| Compound | Symmetry | System | Theory | Mean distance from O to 3 Al neighbours (for the defect's O, 64-site cell, one k-point) [Å] | Mean distance from Si to 3 As neighbours (for the defect's Si, 64-site cell, one k-point) [Å] |
|---|---|---|---|---|---|
| zinc blende AlAs | F-43m | oxygen–silicon complex (OAs–SiAl), charge 0, C3v symmetry | RPBE at r²SCAN's lattice | 1.904 | 2.449 |